First-principles data

La₄GeTeS₂Br₂ (space group R3m, No. 160)
functional: r2SCAN+D4
net magnetic moment μ: 0.0 μB per atom

MnFe₂B (space group Pnma, No. 62)
functional: r²SCAN
net magnetic moment μ: 1.9 μB per atom

magnesium indium telluride (space group I-4, No. 82)
functional: r²SCAN
net magnetic moment μ: 0.0 μB per atom

sodium nickelate (space group Pmmn, No. 59)
functional: r²SCAN
net magnetic moment μ: 0.0 μB per atom

Tl₂AuTaSe₄ (space group C2, No. 5)
functional: vdW-DF-cx
net magnetic moment μ: 0.0 μB per atom

MnTe2 (space group R-3m)
functional: r²SCAN
net magnetic moment μ: 1.0 μB per atom

Rb₂MgSiS₄ (space group F222, No. 22)
functional: r2SCAN+rVV10
net magnetic moment μ: 0.0 μB per atom

UGeSe (space group P4/nmm, No. 129)
functional: r²SCAN
net magnetic moment μ: 0.0 μB per atom

Cs₃W₂I₉ (space group R3m, No. 160)
functional: r2SCAN+rVV10
net magnetic moment μ: 0.0 μB per atom

GdCr2GeSi (space group I4mm)
functional: r²SCAN
net magnetic moment μ: 1.4 μB per atom

Sc₂Au (space group Pnma, No. 62)
functional: r²SCAN
net magnetic moment μ: 0.0 μB per atom

Cs₂Li₅Zn₂Cl₁₁ (space group R3, No. 146)
functional: r²SCAN
net magnetic moment μ: 0.0 μB per atom

Ba3HgTa2O9 (space group P-3m1)
functional: r2SCANh
net magnetic moment μ: 0.0 μB per atom

RbKSmNbO5 (space group P4/nmm)
functional: r²SCAN
remark: 4f moments left out
net magnetic moment μ: 0.0 μB per atom

CaBe2P2 (space group P-3m1)
functional: GGA-PBE
net magnetic moment μ: 0.0 μB per atom

NdC₄SeI (space group P-3m1, No. 164)
functional: r²SCAN
remark: 4f moments left out
net magnetic moment μ: 0.0 μB per atom

sodium diselenide (space group P6₃/mmc, No. 194)
functional: r2SCAN+rVV10
net magnetic moment μ: 0.0 μB per atom

Mo(OH)3 (space group P-1)
functional: GGA-PBE
net magnetic moment μ: 0.0 μB per atom

Eu2H3Br (space group P-3m1)
functional: r²SCAN
remark: the magnetic order is undecided
net magnetic moment μ: 2.3 μB per atom

CsInBr₃ (space group I4/m, No. 87)
functional: r2SCAN+rVV10
net magnetic moment μ: 0.0 μB per atom

dinickel boride (space group Fddd, No. 70)
functional: r²SCAN
net magnetic moment μ: 0.0 μB per atom

TlCuMnS₂ (space group Cc, No. 9)
functional: r²SCAN
net magnetic moment μ: 0.0 μB per atom

Li3CuC6 (space group C2/m)
functional: GGA-PBE
net magnetic moment μ: 0.0 μB per atom

Ra₂FeO₄ (space group I4/mmm, No. 139)
functional: r²SCAN
remark: the magnetic order is undecided
net magnetic moment μ: 0.6 μB per atom

LiSrN₂ (space group Amm2, No. 38)
functional: r²SCAN
remark: the magnetic order is undecided
net magnetic moment μ: 0.0 μB per atom

Lu₂NCl₂ (space group P-3m1, No. 164)
functional: r2SCAN+rVV10
net magnetic moment μ: 0.0 μB per atom

SrRu₃Ir₃As₄ (space group P-6m2, No. 187)
functional: GGA-PBE
net magnetic moment μ: 0.0 μB per atom

K₂Na₈O₅ (space group C2/m, No. 12)
functional: r²SCAN
net magnetic moment μ: 0.0 μB per atom

Cu₂MnSn (space group Fm-3m, No. 225)
functional: r²SCAN
net magnetic moment μ: 1.0 μB per atom
measured: saturation moment per atom = 1.03 μB (L2_1)

Ca₂BeWN₄ (space group I-4, No. 82)
functional: r2SCAN+rVV10
net magnetic moment μ: 0.0 μB per atom

RbRu₂As₂ (space group I4/mmm, No. 139)
functional: r²SCAN
net magnetic moment μ: 0.0 μB per atom

SrGd2Al2O7 (space group I4/mmm)
functional: r2SCANh
net magnetic moment μ: 0.0 μB per atom